Simulation summary

crystal  system  observed  theory  remark  result
L12 PbPd3  -  a = 4.021 Å (Cu3Au type, alloy in PbPd3 + Pd3Pb2 two-phase field, X-ray diffraction)  DFT-PBEsol  -  lattice constant a 4.037 Å
anatase TiO2:Y,Li (2 Y replacing Ti, 2 interstitial Li, 8-formula-unit cell)  lowest arrangement found, stress-free, space group P-1, the ideal anatase cell's axes a ≤ b  -  r²SCAN+rVV10  not checked against measurements; the anatase cell is partly reconstructed  lattice constant a 3.686 Å; lattice constant b 3.820 Å; lattice constant c 10.829 Å; volume per formula unit 37.70 Å³; largest deviation of a cell angle from 90° 8.5 degrees